[RPBE] calcium hafnium nitride (CaHf3N4) (Cmmm), (021) surface plane: ΔE_ads of undissociated H2O at the RPBE level = -0.40 eV